Computed values

Task: estimate the hybrid DFT (HSE06) result for a substitutional Au impurity at the Hf site (Au_{Hf}) in monoclinic hafnia (net spin 0 μB at charge -3 and 1 μB at charge -4) (remark: it has rearranged away from the named sites; one charge is never the lowest (negative U); such values missed their lab check).
Answer: ΔE_rel at q = -3, initial geometry q = -4 1.94 eV, Huang–Rhys factor in charge state -3, starting from the geometry of charge state -4 85, effective harmonic phonon energy of the q = -3 potential energy curve in the -3/-4 configuration coordinate diagram 20 meV and effective harmonic phonon energy of the q = -4 potential energy curve in the -3/-4 configuration coordinate diagram 18 meV